Simulation summary

compound & system & functional & remark & result \\
\hline
amorphous In$_{2}$O$_{3}$ (a-In$_{2}$O$_{3}$) & O atom (bonded to 4 In at 2.10 to 2.45 Å), defect-free quenched configuration #5 & HSE06 on r2SCAN geometries & such values missed their lab check; a learned potential made the glass & ¹⁷O C_Q -3.75 MHz \\
non-crystalline In–Ga–Zn oxide with [In]:[Ga]:[Zn] = 3:2:1 & O atom (neighbours Ga at 1.90 Å (which has 5 O), Zn at 1.99 Å (5 O), In at 2.10 Å (6 O); 2.47 Å from the defect) at an O vacancy (charge 0; the missing O was bonded to 1 In and 2 Ga; nearest metals Ga at 1.5 Å, Ga at 1.7 Å, In at 2.7 Å, Ga at 3.3 Å and Zn at 3.6 Å) & r2SCAN meta-GGA & such values missed their lab check; a learned potential made the glass & ¹⁷O C_Q 5.32 MHz; η (EFG) 0.09 \\